Computed values

RhTaSi [Pnma] | r2SCAN meta-GGA | formation energy -0.89 eV per atom
AmFr<sub>2</sub>Te<sub>3</sub>O<sub>12</sub> [R-3m] | r2SCAN meta-GGA | formation energy -1.64 eV per atom
Zr<sub>6</sub>ON<sub>5</sub> [C2/m] | r2SCAN meta-GGA | formation energy -2.06 eV per atom
Ni<sub>4</sub>La<sub>2</sub>GeP<sub>3</sub> [P4mm] | r2SCAN meta-GGA | formation energy -0.98 eV per atom
Ga<sub>3</sub>IrZr<sub>2</sub> [P6<sub>3</sub>/mmc] | r2SCAN meta-GGA | formation energy -0.73 eV per atom
CuYSrTe2Se [Cmcm] | r2SCAN+rVV10 | formation energy -1.54 eV per atom
Ag4AuIn [C2/m] | r2SCAN meta-GGA | formation energy -0.08 eV per atom
Sr2Ca7 [P-62m] | r2SCAN meta-GGA | formation energy 0.04 eV per atom
Zn<sub>2</sub>Rh<sub>3</sub>Cr [Cmmm] | r2SCAN meta-GGA | formation energy -0.38 eV per atom
IrLi<sub>2</sub>Cl<sub>6</sub> [R-3] | r2SCAN+rVV10 | formation energy -1.33 eV per atom
RuAlSr<sub>2</sub>O<sub>6</sub> [R-3m] | r2SCAN meta-GGA | formation energy -2.56 eV per atom
PuIn<sub>2</sub>RbBr<sub>6</sub> [P1] | r2SCAN+rVV10 | formation energy -1.43 eV per atom
PdNi<sub>5</sub>P<sub>2</sub> [Immm] | r2SCAN meta-GGA | formation energy -0.39 eV per atom
ZnBi<sub>2</sub>F<sub>11</sub> [Ibam] | r2SCAN meta-GGA | formation energy -2.10 eV per atom
Sc<sub>4</sub>GeTe<sub>2</sub>S [P2/m] | r2SCAN meta-GGA | formation energy -1.46 eV per atom
Np<sub>3</sub>CrNa<sub>4</sub>N<sub>8</sub> [C2/m] | r2SCAN meta-GGA | formation energy -0.95 eV per atom